According to r2SCAN meta-GGA, interstitial P in MgAl2O4 spinel (Fd-3m) (remark: the spin is unsure; a lower state may be missing; this charge state isn't settled) has an on-site magnetic moment of P in the 0 charge state, integrated over the PAW sphere of 0.34 μB.
At the r2SCAN meta-GGA level, a P dopant on a Mg site (PMg) in ordered Mg<sub>0.125</sub>Zn<sub>0.875</sub>Se (F-43m, no. 216) (alloy with ordered site occupancies) shows an on-site magnetic moment of P in the 0 charge state, integrated over the PAW sphere of 0.33 μB.